First-principles data

Task: estimate the transition-state theory on HSE06-D3(BJ)//r2SCAN+rVV10 result for the reaction [C6H6N]* + MoO2Cl2 → Cl* + [C6H6N]MoO2Cl at a full inhibitor layer of aniline (bound by aniline → C6H6N* + H*; 1.7 per nm²) on bare a-HfO2 (1.19 nm² slab cell, gas phase at 10 Pa) (remark: not checked against measurements; one patch of a glass that a learned potential made; with estimated vibrations).
Answer: Ea,des of the gaseous product at 400 °C (Arrhenius) 0.84 eV and log10 k_des (k_des in s⁻¹) for the gaseous product at 400 °C 11.8